DFT results

A neutral sulfur vacancy (site 2 of 2) in BaCu2S2 (space group Pnma) (supercell size: 40 atoms) was studied in DFT-r2SCAN, where its average outward movement of the atoms coordinating the defect site equals -0.554 Å and its largest displacement magnitude among host-lattice atoms equals 2.420 Å.

Within DFT-r2SCAN, a neutral Te-on-Sn antisite (site 2 of 2) in PbSn3Te4 (space group Cmmm) (32-atom cell) is found to have an average outward movement of the atoms coordinating the defect site of 0.090 Å and a largest displacement magnitude among host-lattice atoms of 0.106 Å.

Within DFT-PBEsol, a neutral zirconium vacancy (next to 1 Ga, 12 Mn and 3 Zr) in Zr3Mn8Ga (space group P3m1) (supercell size: 36 atoms) is found to have an average outward movement of the atoms coordinating the defect site of -0.045 Å and a largest displacement magnitude among host-lattice atoms of 0.294 Å.

Within DFT-r2SCAN, a neutral magnesium-on-ruthenium antisite defect in MgTaRu2 (space group Fm-3m) (supercell size: 32 atoms) is found to have an average outward movement of the atoms coordinating the defect site of 0.073 Å and a largest displacement magnitude among host-lattice atoms of 0.109 Å.

A neutral Ru vacancy in RuCuAl6 (space group P2/m) (32-atom cell) was studied in DFT-r2SCAN, where its average outward movement of the atoms coordinating the defect site equals -0.031 Å and its largest displacement magnitude among host-lattice atoms equals 0.062 Å.

A neutral indium vacancy in ZrAuInSn (space group Pmmm) (supercell size: 32 atoms) was studied in DFT-r2SCAN, where its average outward movement of the atoms coordinating the defect site equals -0.080 Å and its largest displacement magnitude among host-lattice atoms equals 0.317 Å.

Within DFT-r2SCAN, a neutral germanium vacancy (site 2 of 3) in ScGe3 (space group Cmcm) (supercell size: 32 atoms) is found to have an average outward movement of the atoms coordinating the defect site of 0.054 Å and a largest displacement magnitude among host-lattice atoms of 0.211 Å.

Within DFT-r2SCAN, a neutral cadmium-on-zinc antisite defect (site 3 of 3) in MgCdZn3O5 (space group Cm) (supercell size: 30 atoms) is found to have an average outward movement of the atoms coordinating the defect site of 0.191 Å and a largest displacement magnitude among host-lattice atoms of 0.207 Å.

A neutral platinum vacancy in TiPtS4 (space group P-3m1) (supercell size: 24 atoms) was studied in rev-vdW-DF2, where its average outward movement of the atoms coordinating the defect site equals -0.119 Å and its largest displacement magnitude among host-lattice atoms equals 0.632 Å.

Within DFT-r2SCAN, a neutral platinum vacancy (site 3 of 3) in Pt5In (space group C2/m) (supercell size: 36 atoms) is found to have an average outward movement of the atoms coordinating the defect site of -0.051 Å and a largest displacement magnitude among host-lattice atoms of 0.125 Å.

A neutral Cu vacancy in Ti5MoCu2 (space group I4/mmm) (32-atom cell) was studied in DFT-r2SCAN (remark: doubtful: the result may have an error that comes from the set-up or the analysis), where its average outward movement of the atoms coordinating the defect site equals -0.037 Å.

Within DFT-r2SCAN, a neutral oxygen vacancy in LaCu2O4 (space group I41/a) (supercell size: 28 atoms) is found to have an average outward movement of the atoms coordinating the defect site of 0.002 Å and a largest displacement magnitude among host-lattice atoms of 0.229 Å.

A neutral selenium vacancy (site 2 of 6) in TaW3S2Se6 (space group P3m1) (supercell size: 36 atoms) was studied in r2SCAN+D3(BJ), where its average outward movement of the atoms coordinating the defect site equals -0.047 Å and its largest displacement magnitude among host-lattice atoms equals 0.050 Å.

Within DFT-r2SCAN, a neutral silicon vacancy (site 5 of 5) in ordered MoGe0.75Si1.25 (space group P4mm) (supercell size: 48 atoms) is found to have an average outward movement of the atoms coordinating the defect site of -0.009 Å and a largest displacement magnitude among host-lattice atoms of 0.154 Å.

A neutral carbon vacancy in TaC (space group P63/mmc) (supercell size: 36 atoms) was studied in DFT-r2SCAN, where its average outward movement of the atoms coordinating the defect site equals 0.068 Å and its largest displacement magnitude among host-lattice atoms equals 0.072 Å.

Within DFT-r2SCAN, a neutral iodine-on-bismuth antisite defect in YbBi2O4I (space group P4/mmm) (supercell size: 32 atoms) is found to have an average outward movement of the atoms coordinating the defect site of -0.212 Å and a largest displacement magnitude among host-lattice atoms of 0.215 Å.

Within DFT-r2SCAN, a neutral aluminum-on-copper antisite defect in CuAl4 (space group I4/mmm) (supercell size: 25 atoms) is found to have an average outward movement of the atoms coordinating the defect site of 0.039 Å and a largest displacement magnitude among host-lattice atoms of 0.085 Å.

Within DFT-r2SCAN, a neutral hafnium vacancy in Sc4HfNi5 (space group P4/mmm) (supercell size: 40 atoms) is found to have an average outward movement of the atoms coordinating the defect site of 0.162 Å and a largest displacement magnitude among host-lattice atoms of 0.349 Å.

Within DFT-r2SCAN, a neutral indium vacancy in Ni6In2N (space group P4/mmm) (supercell size: 36 atoms) is found to have an average outward movement of the atoms coordinating the defect site of -0.042 Å and a largest displacement magnitude among host-lattice atoms of 0.107 Å.

A neutral copper-on-scandium antisite defect in ScNi4Cu (space group F-43m) (supercell size: 24 atoms) was studied in DFT-r2SCAN, where its average outward movement of the atoms coordinating the defect site equals -0.037 Å and its largest displacement magnitude among host-lattice atoms equals 0.076 Å.

Within DFT-r2SCAN, a neutral selenium vacancy (site 1 of 2) in Sc6SiAs2Se3 (space group C2/m) (supercell size: 36 atoms) is found to have an average outward movement of the atoms coordinating the defect site of 0.024 Å and a largest displacement magnitude among host-lattice atoms of 0.035 Å.

A neutral F vacancy (site 1 of 3) in VB2F8 (space group C2/m) (33-atom cell) was studied in r2SCAN+D3(BJ), where its average outward movement of the atoms coordinating the defect site equals -0.339 Å and its largest displacement magnitude among host-lattice atoms equals 0.711 Å.

Within DFT-r2SCAN, a neutral Al vacancy in C15 ScAl2 (space group Fd-3m) (24-atom cell) is found to have an average outward movement of the atoms coordinating the defect site of -0.086 Å and a largest displacement magnitude among host-lattice atoms of 0.095 Å.

A neutral germanium vacancy (site 3 of 12) in ordered Ge0.75Si0.25 (space group Pm) (supercell size: 64 atoms) was studied in DFT-r2SCAN, where its average outward movement of the atoms coordinating the defect site equals -0.281 Å and its largest displacement magnitude among host-lattice atoms equals 0.419 Å.